Calculated properties

## Ge on Ti's site in amorphous Ru50Ti50, mean over sites
PBEsol on r2SCAN geometries results
remark: the same calculation in r2SCAN missed its lab check; a learned potential made the glass; only 1 site gave a value; sites were chosen for an easy hop of the host's atom
activation energy offset from titanium self-diffusion by vacancy hopping (migration energy difference minus vacancy binding energy): -0.25 eV

## Ni(111) with 1.2 I per nm² on its terrace, etch step *NiI + *I → NiI2(g) (the Ni is an adatom, and takes I from the terrace), 0.83 nm² cell
RPBE//r2SCAN+rVV10 results
remark: not checked against measurements; the open-shell product is less sure
maximum energy climb along the path through desorption, from any state to a later one: 2.43 eV

## monoclinic hafnium oxide, defect pair of a W-for-Hf substitution and interstitial H (W_Hf–H_i), spin state with total moment 0 μB for defect charge +3 and 1 μB for defect charge +2
DD-r2SCAN results
remark: the pair isn't bound at some charges
(3+/2+) thermodynamic transition level above the valence band edge: 2.94 eV
(3+/2+) thermodynamic transition level below the conduction band edge: 3.64 eV

## lithium fluoride (space group Fm-3m), tensile loading in the [111] direction, uniaxial stress state
r²SCAN results
remark: past the first instability in r2SCAN
volume change at 47.5% tensile strain: 59.3 %
volume change at 50% tensile strain: 64.4 %
volume change at 52.5% tensile strain: 69.2 %
volume change at 55% tensile strain: 74.2 %
volume change at 57.5% tensile strain: 80.1 %

## P_Si–H complex near the interface of HfO2/SiO2 on Si0.75Ge0.25(001) strained to Si, distance into Si0.75Ge0.25 from interface 1: 7.3 Å (upper (001) face of Si0.75Ge0.25, SiO2 overlayer)
HISS results
remark: one site in one model; the passivant doesn't stay bonded at the defect; not checked against measurements
H binding energy E_b (free-atom reference, E_F at the Si0.75Ge0.25 VBM, positive = bound): 0.96 eV

## second transition state in the aqueous oxidation of the Si-P bond of SiH2(OH)-PH2 (a cluster model of phosphorus-doped silicon) by peracetic acid with HF, 3 further explicit waters, etchant at 1 mol/L, its parts already together, multistep oxidation; at this point: P-O forms, Si-P breaks, O-O breaks and 2 H transfers
ωB97M-V/SMD//B3LYP-D4 results
Si–P(leaving group) Wiberg bond index: 0.77
IAO atomic charge at the Si centre: 1.06 e
leaving P atom charge (IAO): -0.21 e

## indium gallium oxide (amorphous, 1 In per 2 Ga), O atom (of a hydroxyl; neighbours Ga at 1.92 Å (which has 4 O), In at 2.13 Å (6 O); H at 0.976 Å; 0.98 Å from the defect) at interstitial H (charge +1; as a hydroxyl; nearest metals Ga at 2.5 Å, In at 2.6 Å, Ga at 2.7 Å, Ga at 2.8 Å and In at 3.2 Å)
LAK on r2SCAN geometries results
remark: such values missed their lab check; a learned potential made the glass
¹⁷O quadrupole coupling C_Q (eQV_zz/h): 6.73 MHz
EFG asymmetry parameter η: 0.87

## amorphous phase of In-Ga-Zn-O with 3:2:1 cation stoichiometry, Ga atom (bonded to 4 O; 2.39 Å from the defect) at an O vacancy holding two H (charge +2; as one H on metal and a hydroxyl; the missing O was bonded to 2 In, 1 Ga and 1 Zn; nearest metals Zn at 1.8 Å, Ga at 1.9 Å, In at 2.8 Å, In at 2.8 Å and In at 3.2 Å)
HSE06 on r2SCAN geometries results
remark: such values missed their lab check; a learned potential made the glass
NQCC C_Q for Ga-71: -8.3 MHz

## H3O⁺-mediated In–O bond hydrolysis in In(OH)2(H2O)–OIn(OH)2(H2O) (In2O3 cluster model) in aqueous solution, hydrolysis reaction, 3 additional explicit waters, etchant concentration 1 mol/L
ωB97M-V/C-PCM//B3LYP-D4 results
remark: this method missed its lab check; the change with temperature is unreliable; the metal has fewer neighbors than in many solids, so may react far more easily than its film; the metal may hold too few waters; ωB97M-V's barriers on metals are below measured ones; forms with a further bridge, which can be much lower, were left out
log10 of the Eyring rate constant per bond (s⁻¹) at 80 °C and 1 M etchant: 6.9
log10 of the Eyring rate constant per bond (s⁻¹) at 160 °C and 1 M etchant: 8.2

## bare β-Si3N4(0001), surface Si atom (bonded to 3 N, and to N of the adsorbate; 0.2 Å below the adsorbate-free surface's top heavy atom; one of 3 alike) beside intact adsorbed Zr(NEtMe)4, coverage 0.67 per nm²
r2SCAN on r2SCAN+rVV10 geometries results
remark: the surface is metastable, as it has a lower form; partly dissociated, with a bond stretched by over 18%
initial-state Bader charge of Si (no core hole): 3.05 e
Bader charge of Si with the core hole (hole charge included): 2.94 e
highest minus lowest initial-state Si 2p3/2 core-level shift (CLS) among like atoms: 0.06 eV

## amorphous Ga-Zn oxide (Ga:Zn = 2:1), O atom (bonded to 2 Ga and 1 Zn; 3.46 Å from the defect) at an O vacancy with one H 2.8 Å away (charge -1; as H on metal; the missing O was bonded to 2 Ga and 1 Zn; the metals nearest to the vacant site are Ga at 1.5 Å, Ga at 1.5 Å, Zn at 2.6 Å, Ga at 3.5 Å and Zn at 3.5 Å)
r²SCAN results
remark: not checked against measurements; a learned potential made the glass; metals trap two of the electrons; without the cell's charged background, about 0.2 eV higher per unit of positive charge; with the core hole its sign may differ
O 1s binding energy shift without final-state effects, relative to the O average in the defect-free film: 0.23 eV
O 1s binding energy shift in the initial-state approximation, relative to the same atom without the defect: -0.06 eV

## ordered AlSb0.125As0.875 (space group F-43m), Mn-for-Al substitution (MnAl), ordered alloy, 16e site, 3 As + 1 Sb neighbours at a mean 2.49 Å
r2SCAN with HSE06 band edges results
remark: less sure for a partly filled d or f shell; this method missed its lab check
acceptor ionization energy (0/1−): 0.84 eV
(0/1−) thermodynamic transition level below the conduction band edge: 0.82 eV

## the reaction Ru(CH2CHCH2)2(cod)* → Ru(CH2CHCH2)(cod)* + CH2CHCH2* on Ru(0001) precovered with 10.1 H per nm², 1.59 nm² cell, cod: 1,5-cyclooctadiene
harmonic transition-state theory on optB88-vdW//rev-vdW-DF2 results
remark: the same calculation in rev-vdW-DF2 missed its lab check on clean surfaces' barriers; the search may have missed a lower arrangement of the layer; may be too fast, as any rise to the separated fragments isn't counted
log10(k_1/s⁻¹), forward step, T = 200 °C: 6.5
log10(k_1/s⁻¹), forward step, T = 300 °C: 7.6
log10(k_1/s⁻¹), forward step, T = 400 °C: 8.4

## purple plague (space group Fm-3m), vacancy-mediated K diffusion, substitutional on the Al site, paired with an Al vacancy, chemical potentials limited by the elemental phases or spontaneous vacancy formation, competing compounds neglected
r²SCAN results
remark: this method missed its lab check; may not be converged with the cell's size; diffusion in real samples may be far faster
E_a for diffusion, equilibrium c_v, Au-rich: 1.01 eV
E_a for diffusion, equilibrium c_v, Al-rich: 1.74 eV

## hydroxylated monoclinic ZrO2(001), with 7.5 bridging OH per nm², band of the bend of OH bonded to two Zr (the highest in wavenumber of 4 such; 3 modes per cell) at the reacting site before the step O-H* + SiMe3(NMe2) → O-SiMe3* + HNMe2, 1.1 nm² cell
r2SCAN+rVV10 results
remark: such values missed their lab check in r2SCAN+rVV10
lower end of the band's harmonic frequency range: 1032 cm^-1
ν̃_harm of the band's highest-wavenumber component: 1036 cm^-1

## Ta monomer at an A step (square microfacet) on Pd(111)
transition-state theory on RPBE with PBEsol's prefactor results
remark: the same calculation in r2SCAN+rVV10 missed its lab check on barriers; the adatom is metastable, as it's lower once it enters or rearranges the surface; the slab's magnetism may be an artefact; the prefactor is assumed, and may be tenfold off; only a scale, as the barrier is under 3 kT
terrace hopping rate per path at 400 °C: 1.8e+11 s⁻¹